DFT results

crystal & space group & system & method & remark & result \\
\hline
CaPbTi2O6 & Amm2, orthorhombic & neutral Ti antisite on the Ca site (TiCa), 40-atom simulation cell & r²SCAN & doubtful: the moment doesn't fit the electron count, so bands are partly filled on this k-mesh & computed max. energy gap near EF 2.424 eV; computed gap between the highest occupied and lowest unoccupied levels 0.000 eV \\
AuIn2SnBi (11-20) & P3m1, trigonal & 4.5 Å thick film & SevenNet-l3i5 (machine-learned potential) & doubtful & specific surface energy 0.28 J/m^2 \\